DFT results

formula	case	functional	remark	result
interstitial Cl at the SiO2/Si(111) interface, graded model	1.95×10¹⁴ per cm²	r²SCAN	another sort of site lies lower; a lone dopant may differ; an idealized interface; this method failed its lab check	E(impurity at interface) − E(impurity in bulk Si) -2.70 eV; upward shift of the SiO2 band edges relative to silicon caused by the dopant -0.10 eV
Ga in place of Si at the interface of SiO2 on Si(001), model with a dimer	1.69×10¹⁴ per cm²	r²SCAN	a nearly equal site gives another shift; an idealized interface; this method failed its lab check	E(impurity at interface) − E(impurity in bulk Si) -0.05 eV
interstitial fluorine at the interface of GeO2 grown on (111)-oriented germanium	1.79×10¹⁴ per cm²	r²SCAN	another sort of site lies lower; a nearly equal site gives another shift; an idealized interface; this method failed its lab check	E(impurity at interface) − E(impurity in bulk Ge) -0.86 eV
W-for-Ti substitution at the TiSi2(010)/Si(001) interface, TiSi2 in the C54 phase	1.35×10¹⁴ per cm²	r²SCAN	the contact is strongly strained; an idealized interface; this method failed its lab check	segregation energy from bulk C54-TiSi2 0.09 eV
TiN(001)/InP(001) interface with interstitial H	1.43×10¹⁴ per cm²	r²SCAN	the contact is strongly strained; an idealized interface; this method failed its lab check on Si and Ge	interface segregation energy with respect to a bulk-like site in InP -1.95 eV; interface segregation energy with respect to a bulk-like site in TiN -2.72 eV; energy change on moving the impurity from the interior of InP to the interior of TiN 0.77 eV
Se in place of Si at the interface of Sc3Si5(11-20) on Si(001)	1.12×10¹⁴ per cm²	r²SCAN	an idealized interface; this method failed its lab check	E(impurity at interface) − E(impurity in bulk Si) -2.90 eV; interface segregation energy with respect to a bulk-like site in Sc3Si5 -0.58 eV; energy to move the dopant from the silicon interior to the Sc3Si5 interior -2.32 eV; change in the conduction-band Schottky barrier with dopant segregation (doped − undoped) 0.03 eV
In-doped NiSi(212)/Si(001) interface (In on Si site)	0.56×10¹⁴ per cm²	r²SCAN	the contact is strongly strained; an idealized interface; this method failed its lab check	E(impurity at interface) − E(impurity in bulk Si) -1.36 eV; interface segregation energy with respect to a bulk-like site in NiSi -0.83 eV
AlN/GaN(0001) heterojunction with an interfacial S_N defect	2.85×10¹⁴ per cm²	r²SCAN	-	interface segregation energy with respect to a bulk-like site in GaN 0.06 eV; interface segregation energy with respect to a bulk-like site in AlN -0.66 eV; energy change on moving the impurity from the interior of GaN to the interior of AlN 0.73 eV
antimony occupying Ge or Si lattice sites at the interface of germanium on (110)-oriented silicon	0.8×10¹⁴ per cm²	r²SCAN	-	E(impurity at interface) − E(impurity in bulk Si) 0.00 eV; E(impurity at interface) − E(impurity in bulk Ge) 0.00 eV
arsenic occupying Ge or Si lattice sites at the interface of Si0.5Ge0.5 on (001)-oriented silicon	0.84×10¹⁴ per cm²	r²SCAN	the alloy is an ordered stand-in	E(impurity at interface) − E(impurity in bulk Si) 0.01 eV; interface segregation energy with respect to a bulk-like site in Si0.5Ge0.5 -0.06 eV
O-for-As substitution at the NiAl/GaAs interface, NiAl(001) ∥ GaAs(001)	1.56×10¹⁴ per cm²	HSE06	an idealized interface; the same calculation in r2SCAN failed its lab check on Si and Ge	interface segregation energy with respect to a bulk-like site in GaAs -2.05 eV
Cl in an interstitial site at the interface between NiGe(212) and the Ge(001) substrate	1.55×10¹⁴ per cm²	r²SCAN	another sort of site lies lower; the contact is strongly strained; an idealized interface; this method failed its lab check	E(impurity at interface) − E(impurity in bulk Ge) -2.08 eV; interface segregation energy with respect to a bulk-like site in NiGe -3.16 eV; energy to move the dopant from the germanium interior to the NiGe interior 1.08 eV